First-principles data

Q: What does r2SCAN+rVV10 give for the Rh4 cluster on a (101)-oriented α-cristobalite SiO2 substrate with an areal density of 4.9 Si-CH3/nm² (remark: this method missed its lab check; reactions weren't searched for, so a lower one may exist)?
A: The energy of the configuration with broken surface bonds relative to the lowest-energy intact one is -0.37 eV.

Task: estimate the r2SCAN+rVV10 result for Ir_4/NH-TiN(111) (full NH layer on the next N sites) (remark: an idealized termination; this method missed its lab check; reactions weren't searched for, so a lower one may exist).
Answer: energy of the configuration with broken surface bonds relative to the lowest-energy intact one -0.63 eV